Simulation summary

When Cu₂RbKC₄ (P4/mmm, no. 123) is calculated with SevenNet-0 (machine-learned potential), the ΔE_f is 0.2 eV atom⁻¹.
We ran WC on orthorhombic tridymite (SiO₂) (C222₁, no. 20) (uniaxial [100] strain of +2%) (remark: doubtful) and found that its harmonic average of the effective mass of holes over crystal directions is 2.496 m0.